First-principles data

Compound; Case; Functional; Remark; Result
Mn_Al at the (211) twin boundary in θ-CuAl2; solute on the most highly compressed Al site, 0.74 nm² of boundary per solute atom; r²SCAN; not checked against measurements; energy of the segregated solute minus that of the solute on a substitutional site in bulk CuAl2 -0.15 eV
Si substituting for Cu at the coincidence interface of Al-terminated θ-CuAl2(001) with two sheets of graphene; one solute atom per 1.08 nm², matched at 3:20 surface cells, rotated by 15°, graphene strained by 3.5% and -0.4%; RPBE+D4; "not checked against measurements; an idealized interface, with no sites tried inside the graphene"; lowest segregation energy, referenced to a substitutional site in bulk CuAl2 (negative values favour segregation) -0.02 eV